At the PBEsol on rescaled r²SCAN geometries level, an iodine interstitial defect (I_i) in IrSi [Pnma, #62] (I takes a site of Si and pushes that atom out, under 1 bar of I2, if no compound forms) (remark: not checked against measurements; the lowest interstitial has a host atom off its site, which may take a high barrier to reach; the small cell strains the interstitial, raising its energy) shows a log₁₀ solubility of I (I/host atomic ratio) at 100 °C of -82.0, a log₁₀ solubility of I (I/host atomic ratio) at 400 °C of -47.6 and a log₁₀ solubility of I (I/host atomic ratio) at 800 °C of -31.5.
According to PBEsol on rescaled r²SCAN geometries, interstitial I in TiC [Fm-3m] (I takes a site of C and pushes that atom out, under 1 bar each of HI and H2, if no compound forms) (remark: not checked against measurements; the small cell strains the interstitial, raising its energy) has a log₁₀ solubility of I (I/host atomic ratio) at 100 °C of -128.0, a log₁₀ solubility of I (I/host atomic ratio) at 400 °C of -73.1 and a log₁₀ solubility of I (I/host atomic ratio) at 800 °C of -47.6.